Computed values

- Ge2 Na1 O5 Rb1(001) slab (P21/c): r²SCAN surface formation energy 0.3 J/m2
- Ca3 Cd1 Mg1 Sb2 Te2(0001) slab (R3m): r2SCAN+rVV10 surface formation energy 0.7 J/m2
- Bi1 Hf7 O16(211) slab (P1): r²SCAN (remark: may be polar) surface formation energy 1.2 J/m2
- Al1 Cu2 Er6(110) slab (Immm): r²SCAN surface formation energy 1.3 J/m2
- B2 Ho2 Os7 Sc1(10-11) slab (R3m): r²SCAN surface formation energy 2.5 J/m2
- MgRhIr2O8 (Immm), (010) surface: r²SCAN surface formation energy 1.0 J/m2
- Au4 Mg7 Pt23(010) slab (Cmmm): r²SCAN surface formation energy 1.1 J/m2
- Ca7Mg16PtF48 (Cm), (20-1) surface: r²SCAN surface formation energy 0.5 J/m2
- Ba1 Ge1 Na1 O6 Ta1(211) slab (F-43m): r²SCAN surface formation energy 1.1 J/m2
- Ca1 O3 Po1(100) slab (Pna21): r²SCAN surface formation energy 0.8 J/m2
- double perovskite Ca2GaTaO6(11-2) slab: r²SCAN surface formation energy 1.4 J/m2
- YZr2O5Cl (P-3m1), (0001) surface: r2SCAN+rVV10 surface formation energy 0.1 J/m2
- V1 Zn4 Zr1(10-10) slab (P63mc): r²SCAN surface formation energy 1.7 J/m2
- Mg2 N3 P1(100) slab (P42/mnm): r²SCAN surface formation energy 1.0 J/m2
- Ag1 Cl4 Nd1(100) slab (I41/a): r2SCAN+rVV10 surface formation energy 0.3 J/m2
- ScHfN2 (I41/amd), (100) surface: r²SCAN surface formation energy 1.6 J/m2
- Be4 Se3 Te1(11-20) slab (P3m1): r2SCAN+rVV10 surface formation energy 0.5 J/m2
- Ca9 Na2 O4 Sn3(110) slab (Cmmm): r2SCAN+rVV10 surface formation energy 1.0 J/m2
- Li2 Nb1 Ni9 Sb2 Zn4(001) slab (I4/mmm), NSP calculation: r²SCAN surface formation energy 0.2 J/m2
- Cu2 Ru1 Se4 Si1(102) slab (I-42m): r²SCAN surface formation energy 0.3 J/m2
- Mo3 Re2 W3 Zr4(20-3) slab (C2/m): r²SCAN surface formation energy 3.1 J/m2
- Al5 Ir8 Li3 Sn3 Ta6 W2(10-11) slab (R3m): r²SCAN (remark: may be polar) surface formation energy 2.0 J/m2
- RbPa3O8 (P-3m1), (0001) surface: r2SCAN+rVV10 surface formation energy 0.1 J/m2
- Ba3 Pd2(11-20) slab (R-3): r²SCAN surface formation energy 0.4 J/m2